Computed values

La3PdSn3Ge2 [No. 189] by r2SCAN meta-GGA => imaginary dielectric function ε2 (interband only) at 0.5 eV 101, imaginary dielectric function ε2 (interband only) at 0.75 eV 44, imaginary dielectric function ε2 (interband only) at 1 eV 25, imaginary dielectric function ε2 (interband only) at 1.25 eV 23, imaginary dielectric function ε2 (interband only) at 1.5 eV 28, imaginary dielectric function ε2 (interband only) at 2 eV 22